Gd2Mg2O5 in No. 164; DFT-r2SCAN; largest atom-resolved magnetic moment: 6.81 μ_B; magnetization: 0.00 T; energy by which FM order is favored over the best competing order: -4.5 meV per magnetic atom
MnFe6In4AlO18 in No. 58; r²SCAN+U+rVV10 (remark: the magnetic order is undecided); largest atom-resolved magnetic moment: 3.82 μ_B; magnetization: 0.00 T; energy by which FM order is favored over the best competing order: -205 meV per magnetic atom
Ti2VTeSe4 in No. 1; r²SCAN+rVV10; largest atom-resolved magnetic moment: 2.19 μ_B; magnetization: 0.00 T; Fermi-level spin polarization magnitude: 0.00 %; energy by which FM order is favored over the best competing order: -26 meV per magnetic atom
IrMo3O12 in No. 1; r²SCAN+U; largest atom-resolved magnetic moment: 0.62 μ_B; magnetization: 0.00 T; Fermi-level spin polarization magnitude: 0.00 %; energy by which FM order is favored over the best competing order: -145.8 meV per magnetic atom
CuNiCoFeO4 in No. 11; r²SCAN+U; largest atom-resolved magnetic moment: 3.99 μ_B; magnetization: 0.28 T; energy by which FM order is favored over the best competing order: -59 meV per magnetic atom
cobalt pentlandite (Co9S8); DFT-r2SCAN (remark: the magnetic order is undecided); largest atom-resolved magnetic moment: 0.29 μ_B; magnetization: 0.00 T; Fermi-level spin polarization magnitude: 0.00 %; energy by which FM order is favored over the best competing order: 0.0 meV per magnetic atom
MnV11N6H2 in No. 8; DFT-r2SCAN (remark: the magnetic order is undecided); largest atom-resolved magnetic moment: 2.97 μ_B; magnetization: 0.19 T; Fermi-level spin polarization magnitude: 15 %; energy by which FM order is favored over the best competing order: -2 meV per magnetic atom
Ti2NiPd in Pmm2; DFT-r2SCAN (remark: the magnetic order is undecided); largest atom-resolved magnetic moment: 0.29 μ_B; magnetization: 0.00 T; Fermi-level spin polarization magnitude: 0.00 %; energy by which FM order is favored over the best competing order: -2 meV per magnetic atom
ScRuMoO6 in P42nm; DFT-r2SCAN; largest atom-resolved magnetic moment: 0.70 μ_B; magnetization: 0.11 T; Fermi-level spin polarization magnitude: 100 %; energy by which FM order is favored over the best competing order: 24 meV per magnetic atom
V2Se9 in No. 15; r²SCAN+rVV10; largest atom-resolved magnetic moment: 1.03 μ_B; magnetization: 0.00 T; energy by which FM order is favored over the best competing order: -135 meV per magnetic atom
VCrCo2Si2 in P-62m; DFT-r2SCAN; largest atom-resolved magnetic moment: 2.74 μ_B; magnetization: 0.00 T; Fermi-level spin polarization magnitude: 0.00 %; energy by which FM order is favored over the best competing order: -84 meV per magnetic atom
ZnRuF7 in C2/m; r²SCAN+rVV10; largest atom-resolved magnetic moment: 1.54 μ_B; magnetization: 0.00 T; energy by which FM order is favored over the best competing order: -3 meV per magnetic atom
Th4FeC3 in Amm2; DFT-r2SCAN; largest atom-resolved magnetic moment: 1.68 μ_B; magnetization: 0.00 T; Fermi-level spin polarization magnitude: 0.00 %; energy by which FM order is favored over the best competing order: -14.6 meV per magnetic atom
SnMo2O6 in No. 4; DFT-r2SCAN; largest atom-resolved magnetic moment: 0.62 μ_B; magnetization: 0.00 T
CuRuO4 in No. 65; r²SCAN+U; largest atom-resolved magnetic moment: 0.64 μ_B; magnetization: 0.00 T; energy by which FM order is favored over the best competing order: -21.7 meV per magnetic atom
cobalt(III) fluoride in No. 15; DFT-HSE06; largest atom-resolved magnetic moment: 3.17 μ_B; magnetization: 0.00 T; energy by which FM order is favored over the best competing order: -138 meV per magnetic atom [experiment: CoF3 (R-3c): ordered moment = 4.4 μB (for Co, 4.2 K)]